DFT results

LAK on r²SCAN geometries gives an O atom (bonded to 2 In, 1 Ga and 1 Zn; 2.94 Å from the defect) at interstitial H (charge -1; as a hydroxyl; nearest metals Zn at 2.4 Å, Zn at 2.6 Å, In at 2.8 Å, In at 2.8 Å and In at 2.9 Å) in am-InGaZnO$_{4}$ (remark: such values missed their lab check; a learned potential made the glass; it may ionize in a larger cell; metals trap two of the electrons, and in HSE06 such forms are almost never as stable as charge +1) a ¹⁷O QCC (C_Q) of 1.67 MHz.